Calculated properties

trigonal Al₂AsP(11-20) surface (P3m1), thickness t = 9.9 Å
functional: HSE06@PBE
calculated band gap: 2.35 eV

cubic TiCo (Pm-3m)
functional: r2SCAN meta-GGA
density of states within about 0.4 eV of the Fermi level: 0.630 states/eV per atom
spin polarisation near the Fermi level: 64.65 %
largest spin moment on one atom: 1.277 μB

tetragonal GeSi₅N₈ (I-4), Sb incorporated on the Si sublattice (site 2 of 2), sublattice concentration 1/10
functional: r2SCAN meta-GGA
remark: doubtful: it includes the strain energy of another functional's geometry
substitution energy: 6.33 eV

orthorhombic PdSn₄(001) surface (Ccce), thickness t = 12.8 Å
functional: vdW-DF-cx
work function: 4.17 eV

tetragonal lithium hydroxide (P4/nmm), Mg incorporated on the Li sublattice, sublattice concentration 1/16
functional: rev-vdW-DF2
substitution energy: 1.22 eV

WMoSeTe3 (P3m1), Cl substituting for Se, 1 in 4
functional: rev-vdW-DF2
substitution energy: 0.57 eV

AlCu, slab cut parallel to the (100) plane, thickness ~11 Å, Ti replacing the outermost Al atoms
functional: GGA-PBEsol
net magnetic moment: 0.23 μB/atom

α-cristobalite SiO2 (P41212), (001) surface, 7.0 Å film
functional: GGA-PBEsol
calculated band gap: 3.56 eV
experiment: bulk SiO2 (amorphous, fused silica): band gap 8.9 eV

Ga₂TeS, 2D sheet
functional: GGA-PBE
remark: doubtful
electron affinity: 4.61 eV

cubic BaSrZrTiO₆ (F-43m)
functional: r2SCAN meta-GGA
highest zone-centre vibration of the computed cell: 814.2 cm⁻¹

ε-Cu₃Sn (Pmmn)
functional: LDA (VWN)
density of states within about 0.2 eV of the Fermi level: 0.266 states/eV per atom

rock salt hafnium nitride(001) surface, thickness t = 6.8 Å
functional: optB88-vdW
work function: 2.23 eV
experiment: HfN (Fm-3m): work function 3.7 eV

rhombohedral Ge₄Si₃C(11-20) surface (R3m), thickness t = 9.4 Å
functional: DFT-LDA
density of states within about 0.2 eV of the Fermi level: 0.239 states/eV per atom

trigonal zinc silicon nitride (P3m1)
functional: PBEsol+U
mean electron effective mass: 0.24 m_e

orthorhombic GaAl₂As₃(010) surface (Imm2), thickness t = 12.1 Å
functional: HSE06@PBE
ionization energy: 5.54 eV

rhombohedral silver cobalt oxide(11-20) surface (R-3m), thickness t = 5.7 Å
functional: GGA-PBEsol
mean distance to the nearest neighbour: 1.891 Å
distance between the film's outermost nuclei: 4.184 Å
shortest distance between two atoms: 1.810 Å

monoclinic HfTiSi₂ (P2₁/m)
functional: PET-MAD-S 1.6 (machine-learned potential)
formation energy: -0.81 eV/atom

YSc3Al2N6 (P3m1)
functional: r2SCAN meta-GGA
lattice constant a: 3.142 Å
lattice constant c: 15.30 Å

monoclinic diphosphorus triselenide (C2/m)
functional: PBE+D3(BJ)
shear modulus (Hill average): 26.94 GPa
Young's modulus (Hill average): 62.51 GPa

AlTaO4 (I41md)
functional: GGA-PBEsol
mean electronic relative permittivity: 4.746
long-wavelength refractive index (mean over directions): 2.179
birefringence (extraordinary less ordinary index): 0.027

B1 lead selenide(001) surface, thickness t = 12.2 Å
functional: GGA-PBE
remark: doubtful: it includes the strain energy of another functional's geometry
surface energy: 0.22 J/m2

tetragonal cadmium oxide(001) surface (P4₂/mnm), thickness t = 5.4 Å
functional: r2SCAN meta-GGA
mean distance to the nearest neighbour: 2.141 Å
distance between the film's outermost nuclei: 3.706 Å
shortest distance between two atoms: 2.128 Å

orthorhombic PbGeSSe(100) surface (Pmn2₁), thickness t = 8.0 Å
functional: GGA-PBE
ionization energy: 4.59 eV

tetragonal W₃MoO₁₂ (P4), Ta incorporated on the W sublattice (site 2 of 3), sublattice concentration 1/6
functional: GGA-PBEsol
remark: doubtful
change in volume per atom: 3.860 %